Calculated properties

DD-RSH-CAM gives O vacancy in Y3AlO6 (space group Cmc21) (site 8b at 0.16 0.02 0.27) (remark: further charges may be stable) a trap level Et − Ev (+2/+1) of 4.45 eV, a trap depth Ec − Et (+2/+1) of 3.07 eV, a trap level Et − Ev (+1/0) of 5.39 eV, a trap depth Ec − Et (+1/0) of 2.12 eV, a trap level Et − Ev (0/-1) of 6.73 eV and a trap depth Ec − Et (0/-1) of 0.78 eV.
HSE06 predicts that a vacancy–vacancy defect pair (Vac_B–Vac_N) in hexagonal BN (remark: the host may rearrange around v_B–v_N(-2); v_B can rearrange into a lower defect) has an E_bind (> 0 is attractive) for Vac_B⁻² + Vac_N⁰ -> (Vac_B-Vac_N)⁻² of 5.76 eV.